Compound & Symmetry & Method & Density [g/cm³] & Energy above competing phases [meV/atom] & Cohesive energy [eV/atom] & States at Fermi level [per eV per atom] \\
\hline
orthorhombic ordered V$_{3}$Sn$_{0.75}$Si$_{0.25}$ & Pmmm & r2SCAN & 7.04 & 34 & 4.61 & 0.87 \\